DFT results

- diamond-cubic germanium, In-vacancy complex (V_Ge–In_Ge), at the measured lattice, charge 0, spin 1/2, about C2h symmetry, nucleus: Ge with 4 Ge at 2.45 to 2.49 Å, 2.49 Å from the atom with the most spin, mean of 2 alike: PBEsol on HSE06 geometries (remark: probably depends on the cell's size; sensitive to the k-mesh; rough, as it's sensitive to the k-mesh; the isotropic part lacks core polarization) a_iso(⁷³Ge) -5.36 MHz, ⁷³Ge axial hyperfine parameter b (defined by A∥ = a + 2b) -0.10 MHz